Computed values

At the GAM level, a Co₂PdAl₃(110) slab (P4/mmm, no. 123) (5.9 Å thick) shows a work function Φ of 4.7 eV.

At the r2SCAN+SOC level, Pb3Sn2HgTe6 (Pm) shows a density of states N(E) averaged over approximately EF ± 0.4 eV of 0.179 states/eV per atom.

According to vdW-DF3-opt2, a Li₃YAs₂(10-10) slab (P-3m1, no. 164) (10.9 Å thick) (remark: doubtful: it includes the strain energy of another functional's geometry) has a surface energy of 1.3 J m-2.

According to TM, the Ni(Pt) defect in SrPt₂GaAl (I-4m2, no. 119) (1/10 substitution) has a density of states N(E) averaged over approximately EF ± 0.4 eV of 0.479 states/eV per atom.

At the PBEsol level, SrAuSbSe3 (P21/m) (remark: without LO-TO splitting) shows an ω_max(Γ) of 196 cm^-1.

According to HSE06, Mg₅Cd₃S₈ (P-4, no. 81) has a unit-cell parameter a of 5.739 angstrom and a lattice parameter c of 11.48 angstrom.

At the SevenNet-0 (machine-learned potential) level, MgSbSe₂Br (C2/m, no. 12) shows an isotropic shear modulus μ (Hill approximation) of 9.28 GPa, a modulus of elasticity (Hill average) of 23.65 GPa, a ν_VRH of 0.274, an aggregate compressional wave velocity VP of 2.569 km/s, a shear sound speed (polycrystalline) of 1.433 km/s and an elastic Debye temperature θD of 156.1 K.

At the HSE06 level, a Sc₂Pt₂In(101) slab (P4/mbm, no. 127) (12.1 Å thick) shows a theoretical band-gap energy of 0.0 eV.

According to HISS, a neutral Sc-on-Ni antisite (site 2 of 4) in Sc3Ni8Sn (Cm) (36-atom cell) has a density of states N(E) averaged over approximately EF ± 0.4 eV of 0.478 states/eV per atom.

At the PBEsol level, Rb₃K₃Cd₆As₅P (P31m, no. 157) shows a formation energy referenced to the P-3m1 phases of RbKCd₂P₂ and RbKCd₂As₂ of 1.039 meV/atom.

According to r²SCAN, a Mg₃WO₆(001) slab (P2₁/c, no. 14) (11.3 Å thick) has an ionisation energy of 6.1 eV.

At the r²SCAN level, Ba₅Sr₂ (R-3m, no. 166) shows an atomic volume of 62 A^3/atom.